Calculated properties

CH2CHCCH2* + O* → CH2CCHCH* + OH* on Ru(10-15) by rev-vdW-DF2 -> TS C···H distance (bond cleavage) 1.35 angstrom, H···O distance in the TS geometry (bond making) 1.27 angstrom, TS imaginary mode frequency with a frozen slab (absolute value) 1373 1/cm, net Bader charge on the adsorbate in the activated complex -1.47 e, ΔZPE‡ (forward) -0.16 eV
loss of one H atom from adsorbed HCN to the surface, forming CN* and H*, on Si-terminated TaSi2(10-12) by rev-vdW-DF2 (remark: the surface itself rearranges) -> TS C···H distance (bond cleavage) 1.55 angstrom, TS imaginary mode frequency with a frozen slab (absolute value) 758 1/cm, net Bader charge on the adsorbate in the activated complex -1.52 e, ΔZPE‡ (forward) -0.18 eV